1. Ac2Sb3O9H3 (Pnma): r²SCAN theoretical density 6.49 g cm⁻³, E_compound − E_competing phases 319 meV atom⁻¹, cohesive energy per atom 4.52 eV per atom
2. rhombohedral lithium tantalum oxide (Li2Ta4O11) (R-3c, No. 167), (10-14) face: r²SCAN valence band maximum below the vacuum level 5.92 eV
3. monoclinic lanthanum copper iron oxide (La7Cu16FeO32) (C2, No. 5): r²SCANh formation energy from the elements -1.74 eV per atom
4. triclinic IrCd16Hg7Se16S8 (P1, No. 1): r²SCAN+rVV10 bulk elastic modulus 57 GPa
5. MgZr4O4N (I4/m), no spin: r²SCAN formation energy from the elements -2.43 eV per atom
6. (0 1 0)-oriented triclinic Mn-Fe-Ga compound Mn4Fe3Ga2 surface (P-1, No. 2): r²SCAN surface formation energy 1.62 J/m2
7. orthorhombic zirconium titanium nitride (ZrTi2N3) (Immm, No. 71), (1 0 3) face, slab: large: RPBE energy of oxygen adsorption with the revised Perdew–Burke–Ernzerhof (RPBE) functional -0.778 eV
8. Ag8Hg4Ge3VO16 (Cm): r²SCAN net magnetic moment μ 0.00 Bohr magnetons per atom
9. rhombohedral gallium aluminum oxide (Ga3AlO6) (R-3, No. 148): r²SCAN+rVV10 atomic volume 9.3 A^3/atom
10. La2ScSi2 (P4/mbm): the RPA on formation and cohesion (on r²SCAN's orbitals) RPA formation energy -0.72 eV per atom
11. Ag2FeSnSe4 (I-4): r²SCAN theoretical band gap 0.20 eV
12. orthorhombic Li-Fe-Pd compound Li2FePd3 (Cmmm, No. 65): r²SCAN formation energy from the elements -0.33 eV per atom
13. scheelite-type barium tungstate (I41/a, No. 88): r²SCAN+rVV10 interband spacing to the next-higher band at the electron band edge 0.00 eV, minimum splitting between the top two valence bands near the VBM 0.00 eV, minimum eigenvalue of the hole effective-mass tensor 3.39 m₀, hole effective mass in the heaviest direction 9.06 m₀, energy separation between the VBM and the opposite-spin valence band edge 0.00 eV, VB1–VB2 splitting at the VBM 0.00 eV
14. half-Heusler MgAuSn (F-43m): r²SCAN+rVV10 theoretical density 8.56 g cm⁻³, E_compound − E_competing phases -73 meV atom⁻¹, cohesive energy per atom 3.49 eV per atom, DOS(E_F) 0.33 per eV per atom
15. orthorhombic RbCaBr3 (rubidium calcium bromide) (Pnma, No. 62): G0W0 with spin-orbit coupling theoretical band gap 7.12 eV
16. (1 0 1)-oriented orthorhombic Y-Pd-Sn compound YPdSn surface (Pnma, No. 62): the study of a molecule's splitting in DFT (r²SCAN, on a path from the gas that only a learned potential relaxed) (remark: on (101)) energy barrier for dissociating gaseous H2S on the surface (r²SCAN) 0.00 eV
17. LiMgAlSe3 (Cm), (112) surface: r²SCAN surface formation energy 0.55 J/m2
18. monoclinic cadmium zinc selenide (Cd2ZnSe3) (Cc, No. 9): r²SCAN+rVV10 theoretical density 5.56 g cm⁻³, E_compound − E_competing phases 5 meV atom⁻¹, cohesive energy per atom 2.82 eV per atom
19. ScRuSn (I4/mmm): r²SCAN formation energy from the elements -0.65 eV per atom
20. tetragonal yttrium zirconium manganese germanide (YZrMn4Ge4) (P4/mmm, No. 123), (0 0 1) face: r²SCAN WF 3.05 eV
21. AgCdAlTe3 (I-42d): HSE06 theoretical minimum direct energy gap 1.74 eV, theoretical E_g^SOC 1.52 eV
22. (1 1 1)-oriented Heusler GaNbCo2 surface: r²SCAN surface formation energy 2.74 J/m2
23. monoclinic scandium gallium nitride (ScGa7N8) (Cm, No. 8), (0 1 0) face: r²SCAN+rVV10 surface formation energy 2.62 J/m2
24. monoclinic YLu15O16Se8 (Cm, No. 8): r²SCANh atomic volume 16.3 A^3/atom
25. monoclinic ThP2N4 (C2, No. 5): r²SCAN (remark: with most of the surface rearranged) equilibrium morphology flatness 1.103, average surface energy γ_avg of the Wulff particle 1.01 J/m2
26. orthorhombic potassium gold germanide (K3AuGe4) (Pmmn, No. 59): r²SCAN+rVV10 elongation of the Wulff shape 1.556, equilibrium morphology flatness 1.13, area fraction of the dominant facet family in the Wulff shape 42 %, average surface energy γ_avg of the Wulff particle 0.43 J/m2, formation energy of a 5 nm nanoparticle -0.191 eV per atom, Wulff crystal sphericity 0.90
27. (0 0 1)-oriented orthorhombic Mo-Ru-Al compound MoRu6Al5 surface (Immm, No. 71): the study of adsorption in HSE06+D4 (starting from r²SCAN's structures) E_ads of CO (HSE06+D4) -2.48 eV
28. Sr2AlWO6 (Fm-3m): r²SCAN largest local moment 0.45 Bohr magnetons, J_s 0.10 T, magnitude of the spin polarization at the Fermi level 100 %, magnetic energy difference ΔE = E_other − E_FM (lowest-energy other order) 35 meV per magnetic atom
29. orthorhombic cadmium zinc sulfide (Cd2ZnS3) (Imm2, No. 44): r²SCAN+rVV10 theoretical band gap 1.74 eV
30. monoclinic strontium aluminum tantalum oxide (SrAlTaO5) (C2/c, No. 15): r²SCAN formation energy from the elements -3.32 eV per atom
31. monoclinic bismuth copper aluminum oxide (BiCu4Al7O16) (P2/m, No. 10): r²SCAN+U atomic volume 10.0 A^3/atom
32. trigonal Nb-Rh-Al compound NbRh3Al2 (P-3m1, No. 164): r²SCAN atomic volume 14.4 A^3/atom